Li2AlGaS3Se [P1] by PET-OMat-S+D3(BJ) (machine-learned potential) => G_Hill 21.60 GPa, VRH-averaged elastic modulus E 56.35 GPa, maximum phonon frequency at Γ (simulation cell) 435.2 cm-1, mixing energy relative to Li2Ga2S3Se and Li2Al2S3Se in the C2 structure 0.684 meV atom⁻¹, Poisson's ratio (Hill) 0.304, longitudinal wave velocity of the polycrystalline aggregate 5.102 km s⁻¹